DFT results

compound & symmetry & method & result \\
\hline
InIr₂Te₃ & P3̄m1 & r2SCAN+rVV10 & unscreened Drude plasma energy 3.23 eV; minimum unscreened plasma energy over polarizations 2.55 eV; lowest-energy plasmon 19.06 eV; solar absorptivity of the opaque material 47 %; visible transmittance T_vis at a film thickness of 10 nm 27 %; width of the hyperbolic region 0.00 eV \\
PaHTeSe & R3m & r2SCAN+rVV10 & n(Pa 6d) per atom summed over filled states 3.0; n(Pa 5f) per atom summed over filled states 1.6; occupied Pa 5f band center relative to the valence band maximum -1.15 eV; n(H 1s) per atom summed over filled states 1.0; occupied H 1s band center relative to the valence band maximum -3.82 eV; n(Te 5s) per atom summed over filled states 1.7 \\
FrCaAsO₄ & P2₁/m & DFT (r2SCAN) & n(As 4s) per atom summed over filled states 0.5; occupied As 4s band center relative to the valence band maximum -7.40 eV; n(As 4p) per atom summed over filled states 1.2; occupied As 4p band center relative to the valence band maximum -3.78 eV; n(O 2p) per atom summed over filled states 5.1; occupied O 2p band center relative to the valence band maximum -1.59 eV \\
Nb3PdCu & I4mm & DFT (r2SCAN) & d_NN(Pd–Cu) 2.69 Å; d_NN(Nb–Cu) 2.73 Å; d_NN(Nb–Pd) 2.77 Å; shortest Nb–Nb distance 2.80 Å \\
Na₂LiOCl & P4/mmm & r2SCAN + SOC & spin-splitting energy ΔE (VB) 0.00 meV; valence-band spin-splitting coefficient α 0.00 eV Å; spin-splitting energy ΔE (CB) 0.00 meV; spin-splitting parameter α of the conduction band 0.00 eV Å \\
CaPt₅ & P6/mmm & DFT (r2SCAN) & absorption cross section per unit volume of a small sphere in water from 400 to 700 nm 16 μm²/μm³; absorption cross section per unit volume of a small sphere in water from 700 to 1350 nm 3.7 μm²/μm³ \\
C11H9AgClN3S & P-1 & r2SCAN+rVV10 & ΔH_f -0.01 eV/atom \\
MnScSe₃ & C2/m & r2SCAN shifted to the HSE06 gap & calculated excess of the optical onset over the energy gap 0.65 eV; lowest photon energy with direct absorption coefficient α_dir ≥ 10 μm⁻¹ 1.22 eV; direct absorption coefficient at 589 nm 23 per μm; ideal solar conversion efficiency of a 0.5 micron thick PV cell without phonon-assisted absorption 3.2 % \\
MgZn₂Br₆ & C2/c & r2SCAN+rVV10 & average volume per atom 27.1 Å³ per atom \\
C4H10Cl3N2O2U & P-1 & r2SCAN+rVV10 shifted to the HSE06 gap & n(0) 1.67; optical dielectric constant 2.79; real part of the complex refractive index at 589 nm 1.70; static electronic birefringence 0.163; 589 nm birefringence 0.193; Abbe number (ν_d) 23 \\
TaVGe & Pnma & DFT (r2SCAN) & ε″ (interband, 3 eV) 18; ε″ (interband, 5 eV) 9.3 \\
Cd₂InBi₅ & Cm & r2SCAN+rVV10 & average volume per atom 29.6 Å³ per atom \\